BCl₃ on hydroxylated wurtzite ZnO (101̄0) with 3.0 on-top OH, 3.0 bridging OH and 3.0 co-adsorbed H₂O molecules per nm² (coverage 0.75 per nm², reacted: split into BOHCl2 (with OH from the surface, unbound) and Cl (on Zn), 1 B-Cl bond opened) was studied in rev-vdW-DF2//r²SCAN+rVV10 (remark: not checked against measurements; other products may be lower), where its adsorption energy of the reacted state relative to the gas-phase molecule (negative if exothermic) equals -1.76 eV.

octafluorocyclobutane adsorbed on bare Si(100), with buckled dimers (p(2×2)) (coverage 0.85 per nm², reacted: split into C4F6 (unbound) and 2 × F (on Si), 2 C-F bonds opened) was studied in ωB97M-V//r²SCAN+rVV10 (remark: the same calculation in r2SCAN+rVV10 missed its lab check; other products may be lower), where its adsorption energy of the reacted state relative to the gas-phase molecule (negative if exothermic) equals -4.61 eV.